DFT results

Formula & Symmetry & Case & Functional & Remark & Result \\
\hline
4H-SiC & - & N–P complex (N_{C}–P_{Si}), in its lowest form at each charge & DD-r2SCAN & not checked against measurements & relaxation volume in charge state 0 0.3 Å³; strain derivative of the formation energy in charge state 0 under tensile biaxial strain in the (001) plane -57 meV/%; lowest slope of formation energy vs. tensile strain among defect orientations, uniaxial stress along [100], charge 0 -62 meV/%; strain derivative of the defect formation energy for uniaxial stress along [100] (tensile strain positive), charge state 0, maximum over defect orientations 56 meV/% \\
rutile SnO2 & P42/mnm & Cu on Sn's site, in its lowest form at each charge & HSEsol & not checked against measurements & relaxation volume at charge -1, Fermi level at the top of the valence band -4.7 Å³; relaxation volume for q = -1, EF at the CBM -13.3 Å³ \\
ordered Hf0.5Zr0.5O2 & No. 7 & oxygen divacancy (V_{O}–V_{O}), an ordered alloy, in its lowest form at each charge & DFT-HSE06 & not checked against measurements & relaxation volume at charge +2, Fermi level at the top of the valence band -2.1 Å³; relaxation volume for q = +2, EF at the CBM 1.4 Å³; gradient of formation energy against tensile biaxial strain, (001) plane, charge +2, p-type limit (EF at VBM) 52 meV/%; strain derivative of the defect formation energy under uniaxial tension along [100], charge state +2, Fermi level at the VBM 5 meV/% \\
zinc-blende ZnS & F-43m & interstitial O, in the lowest form on its migration path & DFT-r2SCAN & not checked against measurements & relaxation volume at charge -2, Fermi level at the top of the valence band 10.9 Å³; relaxation volume for q = -2, EF at the CBM -7.8 Å³ \\
alpha-Al2O3 & No. 167 & C–vacancy complex (C_{O}–V_{O}), in the lowest form on its migration path & DFT-HSE06 & a rival form or path lies close; not checked against measurements & relaxation volume in charge state 0 8.1 Å³ \\
β-Ga2O3 & C2/m & F on O's site next to a vacancy of Ga, in its lowest form at each charge & DFT-r2SCAN & not checked against measurements & relaxation volume at charge -1, Fermi level at the top of the valence band -3.7 Å³; relaxation volume for q = -1, EF at the CBM -10.9 Å³ \\
m-HfO2 & - & Hf-site Ta (Ta_{Hf}), in its lowest form at each charge & DFT-HSE06 & not checked against measurements & relaxation volume in charge state 0 -1.6 Å³ \\
NiAl & Pm-3m & interstitial N, most stable site, N next to 2 Ni and 4 Al & DFT-r2SCAN & rough, from a coarse k-mesh & trace of the relaxation volume tensor 8.8 Å³ \\
w-AlN & - & B–C complex (B_{Al}–C_{N}), in its lowest form at each charge & DFT-r2SCAN & not checked against measurements & relaxation volume at charge +2, Fermi level at the top of the valence band -0.2 Å³; relaxation volume for q = +2, EF at the CBM 13.2 Å³; gradient of formation energy against tensile biaxial strain, (001) plane, charge +2, p-type limit (EF at VBM) 275 meV/%; strain sensitivity of the defect formation energy under [100] uniaxial tensile stress, signed minimum over orientations (q = +2, Fermi level at VBM) 67 meV/%; maximum strain derivative of the defect formation energy over orientations, uniaxial tension along [100], charge state +2, Fermi level at the VBM 161 meV/% \\
diamond cubic Si & No. 227 & substitutional As impurity (As_{Si}), in its lowest form at each charge & DFT-r2SCAN & - & relaxation volume at charge +1, Fermi level at the top of the valence band 2.5 Å³; relaxation volume for q = +1, EF at the CBM -0.4 Å³; gradient of formation energy against tensile biaxial strain, (001) plane, charge +1, p-type limit (EF at VBM) -19 meV/%; strain derivative of the defect formation energy under uniaxial tension along [110], charge state +1, Fermi level at the VBM -9 meV/% \\
cubic BN & - & O–H complex (O_{N}–H_{i}), in its lowest form at each charge & DD-r2SCAN & the pair may not be bound; not checked against measurements & relaxation volume at charge +2, Fermi level at the top of the valence band 4.9 Å³; relaxation volume for q = +2, EF at the CBM 6.1 Å³; biaxial strain coefficient of the defect formation energy ((001) plane, tensile positive), lowest value over all orientations, charge state +2, Fermi energy at the valence-band edge -213 meV/%; maximum dE_f/dε over defect orientations for biaxial tensile strain in the (001) plane, q = +2, EF at the VBM -167 meV/%; strain sensitivity of the defect formation energy under [110] uniaxial tensile stress, signed minimum over orientations (q = +2, Fermi level at VBM) -179 meV/%; maximum strain derivative of the defect formation energy over orientations, uniaxial tension along [110], charge state +2, Fermi level at the VBM -36 meV/% \\
wurtzite GaN & No. 186 & As–B complex (As_{N}–B_{Ga}), in its lowest form at each charge & DD-r2SCAN & not checked against measurements & relaxation volume at charge +2, Fermi level at the top of the valence band 8.0 Å³; relaxation volume for q = +2, EF at the CBM 20.0 Å³; gradient of formation energy against tensile biaxial strain, (001) plane, charge +2, p-type limit (EF at VBM) -175 meV/%; strain sensitivity of the defect formation energy under [100] uniaxial tensile stress, signed minimum over orientations (q = +2, Fermi level at VBM) -150 meV/%; maximum strain derivative of the defect formation energy over orientations, uniaxial tension along [100], charge state +2, Fermi level at the VBM 18 meV/% \\
Ti5Si3 & No. 193 & C interstitial (C_{i}) & DFT-r2SCAN & - & point-defect relaxation volume from a 192-site supercell calculation -0.1 Å³; separation between the defect atom and its nearest Ti neighbour 2.17 angstrom \\
Ag & No. 225 & O interstitial (O_{i}), most stable site, O next to 6 Ag & DFT-r2SCAN & rough, from a coarse k-mesh & trace of the relaxation volume tensor 10.2 Å³ \\
MgO & No. 225 & F interstitial (F_{i}), in the lowest form on its migration path & DD-r2SCAN & not checked against measurements & relaxation volume at charge +1, Fermi level at the top of the valence band 14.4 Å³; relaxation volume for q = +1, EF at the CBM 24.8 Å³ \\
bixbyite In2O3 & - & oxygen divacancy (V_{O}–V_{O}), in its lowest form at each charge & DFT-HSE06 & the pair may not be bound; an unsure charge correction; not checked against measurements & relaxation volume at charge +4, Fermi level at the top of the valence band 10.6 Å³; relaxation volume for q = +4, EF at the CBM 34.3 Å³ \\
L12 Al3Sc & Pm-3m & Ag on Al's site & RPBE & not checked against measurements & trace of the relaxation volume tensor 2.8 Å³; lower bound over defect orientations of the formation energy change per unit tensile biaxial strain in the (001) plane -36 meV/%; biaxial strain coefficient of the defect formation energy ((001) plane, tensile positive), highest value over all orientations -16 meV/%; lowest slope of formation energy vs. tensile strain among defect orientations, uniaxial stress along [100] -15 meV/%; rate of change of the formation energy with uniaxial-stress tensile strain along [100], highest value over orientations 2 meV/% \\
WSi2 & I4/mmm & B on Si's site & DFT-r2SCAN & - & point-defect relaxation volume from a 225-site supercell calculation -5.3 Å³; separation between the defect atom and its nearest Si neighbour 2.38 angstrom; off-center displacement of the B defect atom 0.16 angstrom; Bader charge on the B point-defect atom -0.56 e \\
theta-CuAl2 & I4/mcm & vacancy of Al & RPBE & not checked against measurements & trace of the relaxation volume tensor -4.1 Å³; formation energy sensitivity to equibiaxial tensile strain in the (001) plane, ∂E_form/∂ε 8 meV/%; slope of defect formation energy vs. axial tensile strain, uniaxial stress in the [100] direction 2 meV/% \\
monoclinic ZrO2 & P21/c & interstitial H next to interstitial O, in its lowest form at each charge & DFT-HSE06 & not checked against measurements & relaxation volume at charge +1, Fermi level at the top of the valence band 3.5 Å³; relaxation volume for q = +1, EF at the CBM 2.9 Å³; gradient of formation energy against tensile biaxial strain, (001) plane, charge +1, p-type limit (EF at VBM) -44 meV/%; strain derivative of the defect formation energy under uniaxial tension along [100], charge state +1, Fermi level at the VBM 27 meV/% \\
Rh & Fm-3m & Re on Rh's site & RPBE & the same calculation in PBEsol missed its lab check & trace of the relaxation volume tensor 0.5 Å³; formation energy sensitivity to equibiaxial tensile strain in the (111) plane, ∂E_form/∂ε -12 meV/%; slope of defect formation energy vs. axial tensile strain, uniaxial stress in the [100] direction -3 meV/% \\
InGaZnO4 & No. 10 & Ga-site Pt (Pt_{Ga}), with its cations ordered, in its lowest form at each charge & DFT-HSE06 & not checked against measurements & relaxation volume in charge state 0 6.1 Å³ \\
cubic Y2O3 & - & O interstitial (O_{i}), in its lowest form at each charge & DD-r2SCAN & not checked against measurements & relaxation volume in charge state 0 7.3 Å³; lowest (most negative or least positive) strain derivative of the formation energy among defect orientations, (001) biaxial tension, q = 0 -96 meV/%; biaxial strain coefficient of the defect formation energy ((001) plane, tensile positive), highest value over all orientations, charge state 0 -46 meV/%; lowest slope of formation energy vs. tensile strain among defect orientations, uniaxial stress along [110], charge 0 -75 meV/%; strain derivative of the defect formation energy for uniaxial stress along [110] (tensile strain positive), charge state 0, maximum over defect orientations 10 meV/% \\
zinc-blende Si0.5Ge0.5 & - & Si-site Pd (Pd_{Si}), an ordered alloy, in its lowest form at each charge & DFT-r2SCAN & not checked against measurements & relaxation volume at charge +1, Fermi level at the top of the valence band 1.6 Å³; relaxation volume for q = +1, EF at the CBM -1.2 Å³; biaxial strain coefficient of the defect formation energy ((001) plane, tensile positive), lowest value over all orientations, charge state +1, Fermi energy at the valence-band edge -49 meV/%; maximum dE_f/dε over defect orientations for biaxial tensile strain in the (001) plane, q = +1, EF at the VBM 8 meV/%; strain sensitivity of the defect formation energy under [110] uniaxial tensile stress, signed minimum over orientations (q = +1, Fermi level at VBM) -69 meV/%; maximum strain derivative of the defect formation energy over orientations, uniaxial tension along [110], charge state +1, Fermi level at the VBM 21 meV/% \\